Computed values

Formula & Case & Theory & Remark & Result \\
\hline
SiMe3Cl adsorbed on amorphous Si2N2O with 1.7 NH2, 3.4 OH and 3.4 NH per nm² & 0.85 intact molecules per nm² & ωB97M-V//r2SCAN+rVV10 & not checked against measurements; one small patch, and a learned potential made the glass; the surface is metastable, as it has a lower form & adsorption energy (negative if bound) -0.62 eV \\
AlMe2Cl adsorbed on 4H-SiC(0001), with one OH on each top Si atom & 1.02 intact molecules per nm² & CCSD(T)-corrected RPA+rSE//r2SCAN+rVV10 & not checked against measurements; an idealized termination; counts from the monomer, though the vapour can be largely dimers & adsorption energy (negative if bound) -0.90 eV \\
Mo(N(CH3)2)4 adsorbed on Si-terminated tetragonal MoSi2(112) precovered with 15.7 Si per nm² & surface cell area 1.65 nm² & rev-vdW-DF2 & this method missed its lab check on clean surfaces; the surface itself rearranges; the layer rearranges into a lower form than its reference; an adsorbed state may be short-lived; the search may have missed a lower arrangement of the layer; the layer is metastable & adsorption energy (negative if bound) -2.88 eV \\
SiH2Br2 on the Si-terminated (021) facet of TiSi2 in the C49 structure (axis convention a < c < b) & - & rev-vdW-DF2 & this method missed its lab check; some starts fell apart, so it may be short-lived & adsorption energy (negative if bound) -0.40 eV; formation energy (against HBr(g), SiH4(g) and H2(g)) -1.92 eV \\
C2H4 on Al/Ni-terminated NiAl(110) in the presence of preadsorbed CN (4.3 × 10¹⁴ cm⁻²) & surface cell area 0.94 nm² & r2SCAN+rVV10//rev-vdW-DF2 & the same calculation in rev-vdW-DF2 missed its lab check on clean surfaces; the search may have missed a lower arrangement of the layer & adsorption energy (negative if bound) -0.69 eV; change in adsorption energy from the clean surface (positive if weaker) -0.04 eV \\
EtCOOH adsorbed on α-cristobalite SiO2(101) with 4.9 single silanols per nm² & 0.61 intact molecules per nm² & HSE06-D3//r2SCAN+rVV10 & the same calculation in r2SCAN+rVV10 missed its lab check & adsorption energy (negative if bound) -0.99 eV \\
SiH4 adsorbed on chlorinated α-Al2O3(0001), with 5.1 terminal Cl and 5.1 bridging OH per nm² & 0.73 intact molecules per nm² & RPBE-D3//r2SCAN+rVV10 & not checked against measurements & adsorption energy (negative if bound) -0.15 eV \\
SiH3(NiPr2) adsorbed on hydroxylated wurtzite ZnO(10-10), with 3.0 terminal OH, 3.0 bridging OH and 3.0 H2O per nm² & coverage 0.75 per nm², intact & rev-vdW-DF2//r2SCAN+rVV10 & not checked against measurements; at best metastable, as a reacted form is lower in r2SCAN+rVV10 & adsorption energy (negative if bound) -0.56 eV \\
CF2 adsorbed on hydroxylated monoclinic HfO2(-111), with 2.3 terminal OH and 2.3 bridging OH per nm² & coverage 0.76 per nm², intact & ωB97M-V//r2SCAN+rVV10 & not checked against measurements; at best metastable, as a reacted form is lower in r2SCAN+rVV10; a bond of the surface opens & adsorption energy (negative if bound) -1.55 eV \\
Mo(CH2CHCH2)Cp(CO)2 adsorbed on Mo(110) precovered with 4.6 H per nm² & surface cell area 1.75 nm² & rev-vdW-DF2 & this method missed its lab check on clean surfaces; a bond is so stretched that an adsorbate may be little more than its pieces; an adsorbed state may be short-lived & adsorption energy (negative if bound) -5.10 eV \\
adsorbed NHNH on Ir(211) & - & r2SCAN+rVV10//rev-vdW-DF2 & the same calculation in rev-vdW-DF2 missed its lab check & adsorption energy (negative if bound) -3.30 eV; formation energy (against NH3(g) and H2(g)) 0.28 eV \\
HNMe2 adsorbed on Si(111), with one H on each top Si atom & 0.87 intact molecules per nm² & ωB97M-V//r2SCAN+rVV10 & not checked against measurements & adsorption energy (negative if bound) -0.33 eV \\